Computed values

Formula  Symmetry  System  Theory  Remark  Result  experimental value
W3Al2MoN6  Cm  -  optB88-vdW  doubtful: it includes the strain energy of another functional's geometry  energy of mixing from WMoN2 and WAlN2 in the Cm structure -35.48 meV/atom  -
trigonal MgSn2Br6  P-31m  (10-10) face, 12.2 Å thick  vdW-DF-C09  -  ionization potential 5.8 eV  -
2H-SnS2  P-3m1  sheet, 4 layers  PBE+D3(BJ)  -  ionization potential 6.6 eV  SnS2 (P-3m1): ionisation energy = 6.44 eV (single crystal, 300 K, slight surface contamination, possible band bending, XPS)
monoclinic WMoS2Te2  Cm  2D form, 2-layer stack  r2SCAN+D3(BJ)  -  ionization potential 5.1 eV  -
tetragonal Hf3C2N  I4/mmm  (001) face, 20.6 Å thick  LDA (VWN)  -  density of states within about 0.2 eV of the Fermi level 0.184 states/eV per atom  -
monoclinic CdZnSb3I  Cc  (010) face, 10.0 Å thick  DFT (LDA)  -  electron affinity 4.6 eV  -
rhombohedral double perovskite Ba2BiTaO6  -  neutral tantalum vacancy (V_Ta), cell size N_atoms = 40  DFT (r2SCAN)  doubtful: the moment doesn't fit the electron count, so bands are partly filled on this k-mesh  net spin moment of the cell 0.750 μB; largest spin moment on one atom 0.087 μB  -
orthorhombic Ga3As2Sb  Imm2  (010) face, 12.5 Å thick  AM05  -  ionization potential 4.5 eV  -
α-gallium(III) oxide  R-3c  (0001) face, 6.8 Å thick  HSE06@PBE  -  ionization potential 8.4 eV  -
hexagonal cesium magnesium chloride  P63/mmc  (10-10) face, 12.5 Å thick  DFT (PBEsol)  -  electron affinity 1.1 eV  -
tetragonal Zn2SeS  P-4m2  arsenic incorporated on the sulfur sublattice (As_S), on 1 of 8 sublattice sites  DFT (PBE)  doubtful  substitution energy 2.2 eV  -
trigonal In4Al2P3Sb3  P3m1  neutral antimony vacancy (V_Sb) (next to 3 Al and 1 In), cell size N_atoms = 36  LAK  doubtful: the moment doesn't fit the electron count, so bands are partly filled on this k-mesh  calculated gap between filled and empty levels 0.000 eV  -